Calculated properties

When ZrTi7Si8 (space group Pmmm) is calculated with DFT (PBEsol), the lattice constant a is 4.162 Å, the lattice constant b is 7.328 Å, the lattice constant c is 7.635 Å, the density is 4.642 g/cm³ and the mean distance to the nearest neighbour is 2.617 Å.